At the HSE06 on r2SCAN geometries level, an O atom (bonded to 2 In and 1 Zn; 3.71 Å from the defect) at an O vacancy (charge 0; the missing O was bonded to 2 In and 1 Zn; nearest metals In at 1.7 Å, In at 2.0 Å, Zn at 2.6 Å, Ga at 3.4 Å and Ga at 3.7 Å) in amorphous InGaZnO4 (remark: such values missed their lab check; a learned potential made the glass) shows a quadrupole coupling C_Q of ¹⁷O of 5.25 MHz.